Task: estimate the DFT (LDA) result for SrHfO3 in the perovskite structure with 1 Zn and 2 La substituting for Hf and Sr, respectively, per 8 f.u. (most stable configuration found, fully relaxed, P1 symmetry, pseudocubic a ≤ b ≤ c, clamped single-domain values at 0 K) (remark: the same calculation in r2SCAN+rVV10 missed its lab check).
Answer: minimum eigenvalue of the total (electronic + ionic) dielectric tensor 26.5, middle eigenvalue of ε_static 26.8 and max. principal static k-value 29.7

Q: What does r2SCAN+rVV10 with PBEsol's Born charges and ε∞ give for SrTiO3 in the perovskite structure with 2 Ba and 2 Hf substituting for Sr and Ti, respectively, per 8 f.u. (single special quasirandom structure, zero stress, SG Cc, pseudocubic a ≤ b ≤ c, monodomain, 0 K, clamped) (remark: this method missed its lab check; the cell is polar, so this may be a frozen ferroelectric's response; omits the quantum motion that keeps real SrTiO3 non-polar)?
A: The minimum eigenvalue of the total (electronic + ionic) dielectric tensor is 40.7, the middle eigenvalue of ε_static is 85.0 and the max. principal static k-value is 90.9.

Q: What does DFT (LDA) give for CaTiO3 in the perovskite structure with 1 Na and 1 F substituting for Ca and O, respectively, per 8 f.u. (most stable configuration found, fully relaxed, Pm symmetry, pseudocubic a ≤ b ≤ c, clamped single-domain values at 0 K) (remark: the same calculation in r2SCAN+rVV10 missed its lab check; the perovskite cell's tilts and polarity may come from its cation order; functionals disagree over twofold along one direction; the cell is polar, so this may be a frozen ferroelectric's response; r2SCAN+rVV10 overestimates undoped CaTiO3's permittivity)?
A: The minimum eigenvalue of the total (electronic + ionic) dielectric tensor is 80.9, the middle eigenvalue of ε_static is 134 and the max. principal static k-value is 137.

Task: estimate the DFT (LDA) result for Pb-substituted perovskite BaTiO3 (1 Pb on Ba sites per 8 formula units) (zero-stress R3m structure, apc ≤ bpc ≤ cpc, single domain, fixed strain, T = 0 K) (remark: the same calculation in r2SCAN+rVV10 missed its lab check; the cell is polar, so this may be a frozen ferroelectric's response).
Answer: minimum eigenvalue of the total (electronic + ionic) dielectric tensor 57.0, middle eigenvalue of ε_static 138 and max. principal static k-value 138

Q: What does DFT-PBEsol give for a (001) superlattice of anatase TiO2 and HfO2 (2 and 1 cation planes in turn, stress-free, space group C2/c, the ideal anatase cell's axes a ≤ b, single domain at 0 K and fixed strain) (remark: the same calculation in r2SCAN+rVV10 missed its lab check)?
A: The minimum eigenvalue of the total (electronic + ionic) dielectric tensor is 19.3, the middle eigenvalue of ε_static is 48.3 and the max. principal static k-value is 54.9.

Task: estimate the DFT-PBEsol result for CaTiO3 perovskite (2 Bi_Ca + 1 Ca vacancy per 8 f.u.) (most stable configuration found, fully relaxed, Pm symmetry, pseudocubic a ≤ b ≤ c, clamped single-domain values at 0 K) (remark: the same calculation in r2SCAN+rVV10 missed its lab check; the perovskite cell's tilts and polarity may come from its cation order; the cell is polar, so this may be a frozen ferroelectric's response; r2SCAN+rVV10 overestimates undoped CaTiO3's permittivity).
Answer: minimum eigenvalue of the total (electronic + ionic) dielectric tensor 102, middle eigenvalue of ε_static 223 and max. principal static k-value 280

Task: estimate the DFT (LDA) result for BaZrO3 in the perovskite structure with 1 vacant Zr site and 2 vacant O sites for every 8 formula units (most stable configuration found, fully relaxed, Pm symmetry, pseudocubic a ≤ b ≤ c, clamped single-domain values at 0 K) (remark: the same calculation in r2SCAN+rVV10 missed its lab check; the cell is polar, so this may be a frozen ferroelectric's response).
Answer: minimum eigenvalue of the total (electronic + ionic) dielectric tensor 34.0, middle eigenvalue of ε_static 44.7 and max. principal static k-value 64.2

Q: What does DFT-PBEsol give for perovskite CaTiO3 with 2 Na for Ca and 2 Ta for Ti in 8 formula units (one quasi-random cell, stress-free, space group P1, pseudocubic axes a ≤ b ≤ c, single domain at 0 K and fixed strain) (remark: the same calculation in r2SCAN+rVV10 missed its lab check; the perovskite cell's tilts and polarity may come from its cation order; a very soft mode makes the permittivity uncertain along one axis; the cell is polar, so this may be a frozen ferroelectric's response; r2SCAN+rVV10 overestimates undoped CaTiO3's permittivity)?
A: The minimum eigenvalue of the total (electronic + ionic) dielectric tensor is 56.5, the middle eigenvalue of ε_static is 177 and the max. principal static k-value is 313.